{"formula": "CuAlTe2", "sg": "Pmc21", "xc": "HSEsol", "formation energy from the elements [eV per atom]": -0.48}
{"formula": "stannite CZGeS", "sg": "I-42m, #121", "xc": "DFT-r2SCAN", "formation energy from the elements [eV per atom]": -0.56}
{"formula": "As1 Ge3 Rb1 S5", "sg": "P1, #1", "xc": "r2SCAN+rVV10", "formation energy from the elements [eV per atom]": -0.55}
{"formula": "Al1 Li2 Rh1 S4", "sg": "C2/c, #15", "xc": "DFT-r2SCAN", "formation energy from the elements [eV per atom]": -1.21}
{"formula": "K1 Ni4 Te4", "sg": "I4/mmm, #139", "xc": "r2SCAN+rVV10", "formation energy from the elements [eV per atom]": -0.32}
{"formula": "F6 Ni1 Sr1", "sg": "R-3m, #166", "xc": "DFT-PBE", "formation energy from the elements [eV per atom]": -2.43}
{"formula": "Cu1 O3 V1", "sg": "R3c, #161", "xc": "DFT-r2SCAN", "formation energy from the elements [eV per atom]": -1.85}
{"formula": "F4 K1 Mo1", "sg": "Immm, #71", "xc": "DFT-r2SCAN", "formation energy from the elements [eV per atom]": -2.81}